Computed values

- an O vacancy near the interface of amorphous HfO2 on amorphous InGaZn4O7, 2.7 Å into the amorphous InGaZn4O7 from interface 1: HSE06 hybrid DFT (remark: one site in one model; one charge is only metastable; the glass itself may hold the carrier; includes a wider rearrangement of the stack; an unsure charge correction; a lower structure may be missing; this method missed its lab check) +2/0 CTL referenced to the VBM of amorphous InGaZn₄O₇ 3.34 eV
- O interstitial near the amorphous Al₂O₃/amorphous InGaZn₄O₇ interface, 0.1 Å into the amorphous Al2O3 from interface 1, bonded to 2 O at charge +2, bonded to 2 Al + 3 Zn at charge -2: HISS (remark: one site in one model; a metastable level in HSE06; not converged with the cell's size; its depth differs with its charge; the same calculation in HSE06 missed its lab check) +2/+1 CTL referenced to the VBM of amorphous InGaZn₄O₇ 1.99 eV